First-principles data

1. reduced-density amorphous InGaZnO<sub>4</sub> (ρ = 5.53 g cm⁻³), O atom (neighbours In at 2.08 Å (which has 5 O), In at 2.12 Å (5 O), In at 2.33 Å (6 O), In at 2.34 Å (6 O)), quenched structure 1, no defects, broadening of 1 eV, energy axis shifted so the ZnO peak matches experiment: LAK with a full core hole on r2SCAN geometries (remark: not checked against measurements; a learned potential made the glass) peak absorption cross section at the oxygen K edge (1st peak out of 2) 1.25 Mb, absolute height of the 2nd of 2 peaks in the oxygen K-edge absorption spectrum 0.55 Mb